crystal, symmetry, case, functional, remark, result
BeGa2SiN4, #121, -, DD-r2SCANH, -, calculated VBM–CBM gap 5.37 eV
Hf2ZrCo9, #166, -, PET-OMat-S (machine-learned potential), -, mean atomic volume 13.0 Å³/atom
FePd8, #139, ferromagnetic (001) planes stacked antiferromagnetically, GGA-PBEsol, -, density of states N(E) averaged over approximately E_F ± 0.4 eV 1.169 states/eV per atom; largest atomic spin magnetic moment 3.297 Bohr magnetons; E − E_FM (reference started ferromagnetic) 48.19 meV per Fe atom
In4Ga2P5As, #156, -, GW (G₀W₀@HSE06), -, calculated minimum direct energy gap 1.137 eV
Cu2AlBS4, P1, -, r²SCAN, -, optical absorption threshold at 10 per micron 2.563 eV; optical reflectance for 589 nm light 25.25 %; refractive index at a wavelength of 589 nm 2.993; 589 nm extinction coefficient 0.272; refractive index at a wavelength of 193 nm 2.495; 193 nm extinction coefficient 1.557
RbErS2, #166, pressurized to 2 GPa, B3LYP, -, total magnetic moment per atom 0.75 μB/atom
Ti3Sn, #221, "(001) biaxial strain, ε = +0.8%", GGA-PBEsol, "doubtful: the average over energy may be far from the value at the Fermi level itself, and can even change the other way", density of states N(E) averaged over approximately E_F ± 0.2 eV 1.446 states/eV per atom
Co3CuInSn, P3m1, -, AM05, -, mean atomic volume 13.2 Å³/atom